Cu2Zn3(AsO4)3 [P-1] by r2SCAN+U => volume 13.4 Å^3/atom
Ra4Ba4PtHf7O24 [P-3m1] by r2SCAN+rVV10 => volume 14.9 Å^3/atom
Pd2AgHg [P4/mmm] by r2SCAN => volume 16.8 Å^3/atom
LiCu2VS4 [P222] by r2SCAN => volume 20.7 Å^3/atom
CdZnGa3As3S2 [Cmc2_1] by r2SCAN => volume 22.6 Å^3/atom
TiTa4B10 [P6/mmm] by r2SCAN => volume 9.0 Å^3/atom
Zn2AlTaN4 [Pc] by HSE06 => volume 12.1 Å^3/atom
MgReC2 [P63/mmc] by r2SCAN => volume 10.4 Å^3/atom